OH-terminated α-cristobalite SiO₂(101) (single silanols, 4.9 OH/nm²), RuO4 adsorbed, 1.63 nm² supercell, gas pressure 10 Pa | transition-state theory on r2SCAN+rVV10 (remark: not checked against measurements) | log10 of the equilibrium site occupancy (fraction of sites) by the intact molecule at 250 °C, neglecting reactions: -7.6
pristine W(110), HfI4 adsorbed on a full inhibitor layer of acetic acid (bound by AcOH → C2H3O2* + ½ H2; 7.4 per nm²), less one molecule per cell,, 1.48 nm² supercell, gas pressure 10 Pa | transition-state theory on r2SCAN+rVV10 (remark: not checked against measurements; with estimated vibrations) | log10 of the equilibrium site occupancy (fraction of sites) by the intact molecule at 250 °C, neglecting reactions: -9.7
non-crystalline Si₃N₄ with 4.3 surface NH₂ and 4.3 surface NH per square nanometer, (cyclopentadienyl)trimethoxohafnium adsorbed, 1.16 nm² supercell, gas pressure 10 Pa | transition-state theory on optB88-vdW//r2SCAN+rVV10 (remark: not checked against measurements; one patch of a glass that a learned potential made; the slab has a lower form) | log10 of the equilibrium site occupancy (fraction of sites) by the intact molecule at 250 °C, neglecting reactions: -7.1
pristine Ru(0001), RuO4 adsorbed on a full inhibitor layer of benzotriazole (bound by benzotriazole → C6H5N3*; 1.9 per nm²), less one molecule per cell,, 1.57 nm² supercell, gas pressure 10 Pa | transition-state theory on optB88-vdW//r2SCAN+rVV10 (remark: not checked against measurements; its electronic state is in doubt; with estimated vibrations) | log10 of the equilibrium site occupancy (fraction of sites) by the intact molecule at 250 °C, neglecting reactions: 0.0